Computed values

Within DFT-r2SCAN, fluorine on the oxygen site in Cs3PtO4 (#139) (1 in every 16 substituted) is found to have an a of 6.816 Å, a unit cell dimension c of 7.840 Å, a mean separation between the doped site and its nearest neighbour (NN) of 2.153 Å and a change in cell volume per atom of 0.622 %.
Within DFT (LDA), Ge substituting for As (site 1 of 5) in In7As5Sb2 (Cm) (1 in 15) (remark: doubtful: it includes the strain energy of another functional's geometry) is found to have a substitutional energy of 1.02 eV.
Sc4IrCoNi2(11-20) surface (#166) (4.4 Å thick layer) was studied in GAM (remark: doubtful: it includes the strain energy of another functional's geometry), where its E_surf equals 1.61 J/m².
Gallium on the germanium site in Co6BGe2 (#189) (1 in every 6 substituted) was studied in MS0, where its DOS near EF (about ±0.4 eV) equals 0.447 states/eV per atom, its spin polarization near EF equals -58.66 %, its total spin magnetic moment of the cell equals 24.44 μB and its largest on-site spin moment equals 1.526 μB.
Within r2SCAN50, Na3LaCl6 (R-3) is found to have a calculated largest energy gap near the Fermi level of 9.703 eV and a calculated energy separation between the highest filled and lowest empty states of 9.703 eV.
YScInAl (F-43m) was studied in DFT-HSE06, where its DOS near EF (about ±0.2 eV) equals 0.364 states/eV per atom.
Within DFT-PBEsol, a neutral platinum-site vacancy (site 2 of 5) in Pt5Pd7 (#8) (Pd-rich limit, 36-atom supercell) is found to have an energy of formation of 1.25 eV.
Within r2SCAN+D3(BJ), indium on the platinum site (next to 3 Se and 3 Te) in Pt5Se6Te4 (#164) (1 in every 20 substituted) is found to have a DOS near EF (about ±0.4 eV) of 0.284 states/eV per atom.
Within DFT-PBEsol, Ni4In2Sn5Bi (#111) is found to have a bulk modulus B of 91 GPa.
V2MoO6(001) surface (#136) (8.2 Å thick layer) was studied in DFT-r2SCAN, where its mean nearest-neighbor separation equals 1.855 Å, its film thickness t from the outermost nuclear positions equals 7.046 Å and its minimum interatomic distance equals 1.796 Å.
Ga7AlP2Sb6 (Cm) was studied in DFT (LDA), where its calculated energy separation between the highest filled and lowest empty states equals 0.000 eV.
Within DFT-PBEsol, a two-dimensional crystal of Nb3TeCl7 (remark: doubtful) is found to have a CBM depth below vacuum of 4.66 eV.
A neutral Pt vacancy (site 2 of 5) in Pt12Pd3Ga (P4/mmm) (32-atom cell) was studied in DFT-r2SCAN, where its DOS near EF (about ±0.4 eV) equals 1.179 states/eV per atom.
Within r2SCAN+SOC, the (100) surface of BaAgSn (P4/nmm) (7.3 Å film) is found to have an E_surf of 0.63 J/m².
Within N12, a neutral Hg vacancy (site 3 of 5) in MgHg5SeTe5 (P1) (36-atom cell, from the pure elements) (remark: doubtful: it includes the strain energy of another functional's geometry) is found to have an energy of formation of 1.74 eV.
Within DFT-PBEsol, LiTlSe2(110) surface (#122) (6.3 Å thick layer) is found to have an ionisation energy of 5.68 eV.
Within DFT-r2SCAN, LaNb2Al4(100) surface (#139) (3.5 Å thick layer) is found to have a DOS near EF (about ±0.2 eV) of 1.195 states/eV per atom.
MgY2Ga2(100) surface (#127) (14.6 Å thick layer) was studied in HISS+SOC, where its E_vac − EF equals 3.27 eV.
Phosphorus on the sulfur site (site 2 of 3) in Zn6S3Se2Te (#8) (1 in every 9 substituted) was studied in DFT-HSE06, where its calculated largest energy gap near the Fermi level equals 2.169 eV and its calculated energy separation between the highest filled and lowest empty states equals 0.000 eV.
Rb2AuCl(10-10) surface (#166) (8.1 Å thick layer) was studied in mBEEF (remark: doubtful: it includes the strain energy of another functional's geometry), where its E_surf equals 0.29 J/m².
Iron on the cobalt site in CoCuO3 (#148) (1 in every 8 substituted) was studied in r2SCAN+rVV10, where its DOS near EF (about ±0.4 eV) equals 0.366 states/eV per atom, its spin polarization near EF equals -64.79 % and its largest on-site spin moment equals 1.899 μB.
Within DFT-HSE06, zirconium on the palladium site in cubic PdSe2 (1 in every 8 substituted) is found to have a DOS near EF (about ±0.4 eV) of 0.475 states/eV per atom.
Within DD-r2SCANH, a neutral oxygen-site vacancy in Ba2LuBiO6 (#225) (simulation box of 30 atoms) is found to have a calculated largest energy gap near the Fermi level of 3.212 eV and a calculated energy separation between the highest filled and lowest empty states of 3.212 eV.
Within PBEsol+DMFT, Sr2TaNbO6 (#225) is found to have a largest screened d-shell local moment in the paramagnetic phase of 0.314 μB, a largest unscreened (instantaneous) d-shell local moment of 1.565 μB and a quasiparticle mass enhancement of 1.237.
Within PBEsol+D3(BJ), lead on the indium site in BaCa2Mg2In2 (#166) (1 in every 8 substituted) is found to have a DOS near EF (about ±0.4 eV) of 0.583 states/eV per atom.
Within DFT-PBEsol, a substitutional tantalum impurity in Ni (1 in every 27 substituted) is found to have a DOS near EF (about ±0.4 eV) of 1.452 states/eV per atom, a spin polarization near EF of -51.35 %, a total spin magnetic moment of the cell of 12.12 μB and a largest on-site spin moment of 0.605 μB.
Within DFT (LDA), Ni2GeO4 (#227) is found to have a largest on-site spin moment of 1.527 μB. In experiments on Ni2GeO4 (Fd-3m), the ordered moment is 2.2 μB (cubic, for Ni, 4.2 K).
Within AM05, bismuth on the zirconium site in cubic MgZrF6 (1 in every 4 substituted) is found to have a total spin magnetic moment of the cell of 1 μB and a largest on-site spin moment of 0.254 μB.
Zr8C3N2 (#12) was studied in PET-OMat-S (machine-learned potential), where its bulk modulus B equals 155 GPa.
Within SCAN0, LaNiO6At (#149) is found to have a calculated energy separation between the highest filled and lowest empty states of 2.201 eV.
Within DFT-HSE06, a neutral lead-site vacancy in KPbIrH6 (#156) (simulation box of 72 atoms) is found to have a calculated largest energy gap near the Fermi level of 1.978 eV and a calculated energy separation between the highest filled and lowest empty states of 0.000 eV.
Within DFT-HSE06, PdNi2P(001) surface (#63) (13.0 Å thick layer) is found to have a calculated energy band gap of 0.00 eV.